Calculated properties

- tetragonal SrRhGa6 in P4/mmm: r²SCAN density of electronic states at ε_F 0.33 per eV per atom
- tetragonal ZrTa3Nb4 in P4/mmm: r²SCAN density of electronic states at ε_F 1.53 per eV per atom
- triclinic Ag3Zn2In2 in P-1: r²SCAN density of electronic states at ε_F 0.24 per eV per atom
- monoclinic TiCu9 in C2/m: r²SCAN density of electronic states at ε_F 0.43 per eV per atom
- tetragonal FeCoZnGe in I-4m2: r²SCAN density of electronic states at ε_F 0.37 per eV per atom
- monoclinic La2Au2Ga3 in C2/m: r²SCAN density of electronic states at ε_F 0.58 per eV per atom
- hexagonal Gd5Sb3 in P63/mcm: r²SCAN+rVV10 density of electronic states at ε_F 0.46 per eV per atom
- CoNi in Pmma: r²SCAN density of electronic states at ε_F 0.55 per eV per atom
- triclinic NbPd7Pt4 in P-1: r²SCAN density of electronic states at ε_F 0.96 per eV per atom
- rhombohedral Ca3YRh8 in R3m: r²SCAN density of electronic states at ε_F 0.92 per eV per atom
- trigonal Rb3AgPd2F9 in P-3m1: r²SCAN density of electronic states at ε_F 0.21 per eV per atom
- tetragonal Sr2MgPd3Al4 in P-4m2: r²SCAN density of electronic states at ε_F 0.62 per eV per atom
- hexagonal Zr3AsP2 in P63/mmc: r²SCAN density of electronic states at ε_F 0.48 per eV per atom
- tetragonal Hf10RuSb5 in I422: r²SCAN density of electronic states at ε_F 0.49 per eV per atom
- tetragonal MgRh2Zn2 in P4/mbm: r²SCAN density of electronic states at ε_F 0.30 per eV per atom
- rhombohedral SrCa2LaIn4 in R-3m: r²SCAN density of electronic states at ε_F 0.57 per eV per atom
- tetragonal Sr2IrAuC in P4/mmm: r²SCAN density of electronic states at ε_F 0.33 per eV per atom
- AgCrO4 in Cmcm: r²SCAN density of electronic states at ε_F 0.069 per eV per atom
- orthorhombic Sc3IrIn2 in Cmmm: r²SCAN density of electronic states at ε_F 0.50 per eV per atom
- monoclinic Ba2PdSn2 in C2/m: r²SCAN density of electronic states at ε_F 0.35 per eV per atom
- monoclinic Zn3InGa2 in C2/m: r²SCAN density of electronic states at ε_F 0.32 per eV per atom
- tetragonal NpPd5Al2 in I4/mmm: r²SCAN density of electronic states at ε_F 0.30 per eV per atom
- Ti4CrCo3 in P4/mmm: r²SCAN density of electronic states at ε_F 0.55 per eV per atom
- tetragonal Ti2Ni3PdAl2 in P-4m2: r²SCAN density of electronic states at ε_F 0.82 per eV per atom
- monoclinic HfAuSi in C2/m: r²SCAN density of electronic states at ε_F 0.34 per eV per atom
- β-HfNi3: r²SCAN density of electronic states at ε_F 0.24 per eV per atom
- monoclinic Hf2Zr8Ti in C2/m: r²SCAN density of electronic states at ε_F 1.04 per eV per atom
- tetragonal ScMg2Au3 in P4/mmm: r²SCAN density of electronic states at ε_F 0.40 per eV per atom
- tetragonal LaPtGeO in P4/nmm: r²SCAN density of electronic states at ε_F 0.29 per eV per atom
- trigonal Ba3AgRu2O9 in P-3m1: r²SCAN density of electronic states at ε_F 0.50 per eV per atom
- orthorhombic NiPd5Al6 in Immm: r²SCAN density of electronic states at ε_F 0.32 per eV per atom
- tetragonal Ba2Cu3GaSn4 in P-4m2: r²SCAN density of electronic states at ε_F 0.38 per eV per atom